Computed values

crystal & case & functional & remark & energy change from the starting configuration at s = 0.03 Å [meV per 8-atom cell] & energy change from the starting configuration at s = 0.07 Å [meV per 8-atom cell] & energy change from the starting configuration at s = 0.11 Å [meV per 8-atom cell] & energy change from the starting configuration at s = 0.27 Å [meV per 8-atom cell] & energy change from the starting configuration at s = 0.42 Å [meV per 8-atom cell] \\
\hline
an NbOI2-type monolayer of NbOCl2 & at -1% biaxial strain, uniform polarization reversal at fixed lattice, s is the path length over all atoms & r2SCAN+rVV10 & not checked against measurements & 1.4 & 4.0 & 5.7 & 0.7 & 4.9 \\